| compound | symmetry | system | method | result |
|---|---|---|---|---|
| InAl3As3Bi | P3m1 | - | DFT-r2SCAN | minimum optical phonon frequency ω_min at the Γ point (imaginary modes negative) 35.76 cm-1; orientation-averaged phonon thermal conductivity at room temperature 17.69 W/mK; lattice thermal conductivity κ_⊥ (normal to c) at room temperature 21.59 W/mK; phonon thermal conductivity along the c-axis at room temperature 9.888 W/mK; Tr(κ_L)/3 at room temperature with zero isotopic mass variance 17.70 W/mK |
| Mg4ZnO5 | Immm | at 6 GPa | DFT-r2SCAN | orientation-averaged phonon thermal conductivity at room temperature 27.46 W/mK; Tr(κ_L)/3 at room temperature with zero isotopic mass variance 28.91 W/mK |